Calculated properties

Within r2SCAN meta-GGA, Ga6AsSb5 in Cm (-0.5% biaxial strain in the (001) plane) is found to have a unit-cell edge length a of 18.52 Å, a cell parameter along the b axis of 4.270 Å, a lattice constant c of 8.601 Å, a calculated density of 5.529 g/cm³, a mean nearest-neighbour (NN) spacing of 2.584 Å and a minimum first-shell coordination distance d_min of Ga of 2.484 Å.
Within DFT (PBEsol), Sn2AlTaO6 in P4/mmm is found to have a unit-cell edge length a of 3.923 Å, a lattice constant c of 7.773 Å, a calculated density of 7.513 g/cm³ and a mean nearest-neighbour (NN) spacing of 2.062 Å.
α-FeF3 (under biaxial strain of +3% in the (0001) plane) was studied in DFT (PBE) (remark: doubtful), where its unit-cell edge length a equals 5.581 Å, its lattice constant c equals 13.23 Å, its minimum first-shell coordination distance d_min of Fe equals 1.952 Å, its distance from Fe to its farthest first-shell neighbor equals 1.952 Å and its lattice strain perpendicular to the (0001) planes equals -1.812 %. In experiments on unstrained FeF3 (D0_12, R-3c), a = 5.22, c = 13.35 Å.
wurtzite InN in P63mc was studied in r2SCAN meta-GGA, where its unit-cell edge length a equals 3.551 Å, its lattice constant c equals 5.729 Å, its calculated density equals 6.839 g/cm³ and its mean nearest-neighbour (NN) spacing equals 2.164 Å. Measurements on InN (P63mc) find a = 3.54, c = 5.7 Å and a density of 6.81 g/cm³ (298 K).
Within r2SCAN meta-GGA, SnSi2Ge3 in Imm2 (uniaxial [001] strain of +0.5%) is found to have a unit-cell edge length a of 4.041 Å, a cell parameter along the b axis of 12.12 Å, a lattice constant c of 5.765 Å, a calculated density of 4.620 g/cm³, a mean nearest-neighbour (NN) spacing of 2.434 Å and a minimum first-shell coordination distance d_min of Sn of 2.599 Å.
Ta2Nb4AsP5 in Cm (uniaxial [001] strain of -1%) was studied in DFT (PBE), where its unit-cell edge length a equals 11.98 Å, its cell parameter along the b axis equals 3.365 Å, its lattice constant c equals 10.03 Å, its calculated density equals 8.238 g/cm³, its mean nearest-neighbour (NN) spacing equals 2.543 Å and its minimum first-shell coordination distance d_min of P equals 2.533 Å.
Sn2SSe in Pmn2_1 (uniaxial [001] strain of -1%) was studied in rev-vdW-DF2, where its unit-cell edge length a equals 4.130 Å, its cell parameter along the b axis equals 11.54 Å, its lattice constant c equals 4.352 Å, its calculated density equals 5.578 g/cm³, its mean nearest-neighbour (NN) spacing equals 2.709 Å and its minimum first-shell coordination distance d_min of S equals 2.634 Å.
Within DFT (PBE), Ruddlesden-Popper Sr2SnO4 in I4/mmm (+0.75% biaxial strain in the (001) plane) is found to have a unit-cell edge length a of 4.150 Å, a lattice constant c of 12.60 Å, a calculated density of 5.478 g/cm³, a mean nearest-neighbour (NN) spacing of 2.165 Å, a minimum first-shell coordination distance d_min of O of 2.075 Å and a distance from O to its farthest first-shell neighbor of 2.075 Å. As measured, unstrained Sr2SnO4 (K2MgF4 type, I4/mmm) has a = 4.037, c = 12.53 Å.